Simulation summary

* pre-reaction complex of the gas-phase ligand exchange Nb(CH3)3Cl2 + BH3 → NbH(CH3)2Cl2 + BH2CH3, multiplicity = 1: ωB97X-D3(BJ) Mayer bond order of the additional Cl–B bond between the two reactants 0.91, overall charge on the first reactant's atoms by Hirshfeld (stockholder) partitioning 0.12 e